Simulation summary

r²SCAN predicts that a (110)-oriented surface of tetragonal PtCu₄ (I4/m) has an E_surf of 1.8 J/m^2. Boltzmann equation in r2SCAN, with Nb's mass set to 180.9 gives orthorhombic Ca₂TaNbO₄F₂ (Pma2) (temperature: 300, mass of: Nb, mass: 180.9) a κl,avg (300 K, BTE, r2SCAN, mass of one element modified) of 14.64 W m⁻¹ K⁻¹, a phonon thermal conductivity κph in the highest-κ direction at 300 K, from the Boltzmann equation with r2SCAN and a modified mass for one element of 20.38 W m⁻¹ K⁻¹, a lowest directional κL at 300 K (r2SCAN, phonon BTE, mass of one element altered) of 3.83 W m⁻¹ K⁻¹, a ratio of κph along the most conductive direction to that along the least conductive at 300 K with one element assigned a different mass (Boltzmann transport, r²SCAN meta-GGA) of 5.32, a r2SCAN BTE isotope-pure κph at T = 300 K, averaged over directions, with one element assigned a different mass of 14.97 W m⁻¹ K⁻¹ and an average phonon linewidth-to-frequency ratio at 300 K from the r2SCAN Boltzmann transport equation with the mass of one element modified of 0.93 %. vdW-DF-cx gives rhombohedral BiScSe₃ (R3m) a cell volume per atom of 26 Å^3/atom. r²SCAN predicts that orthorhombic YCrS₃ (Pnma) has a cell volume per atom of 18 Å^3/atom.